DFT results

With DFT (r2SCAN), we obtain for Ba2RhPtGe (space group P4/nmm) a nearest neighbours (Rh–Ge) of 2.49 Å and a nearest neighbours (Ba–Pt) of 3.09 Å.